We ran r²SCAN on V6Al4MgLiO16 [C222_1] and found that its net magnetic moment is 0.00 μB/atom.